First-principles data

Zr on Hf's site next to interstitial Cu in monoclinic HfO2 (P21/c) (charge +2, spin 1/2, about C1 symmetry, nucleus: Cu with 4 O at 1.90 to 1.91 Å and 2 Hf at 2.55 Å, part of the defect and with the most spin) was studied in HSE (remark: transition-metal guests' couplings missed their lab check; the orbital term is left out, and may be large), where its ⁶³Cu anisotropic hyperfine constant b (A∥ = a + 2b) equals -258 MHz. Ge on Si's site next to interstitial Cu in α-quartz SiO2 (P3221) (charge +2, spin 1/2, about C1 symmetry, nucleus: Cu with 4 O at 1.88 to 2.24 Å, part of the defect and with the most spin) was studied in HSE (remark: transition-metal guests' couplings missed their lab check; the orbital term is left out, and may be large), where its ⁶³Cu anisotropic hyperfine constant b (A∥ = a + 2b) equals 289 MHz. Within HSE, a Cu substitutional on B in c-BN (charge 0, spin 1, about C2v symmetry, nucleus: Cu with 4 N at 1.79 to 1.82 Å, part of the defect and with the most spin) (remark: transition-metal guests' couplings missed their lab check; the orbital term is left out, and may be large) is found to have a ⁶³Cu anisotropic hyperfine constant b (A∥ = a + 2b) of 52.7 MHz.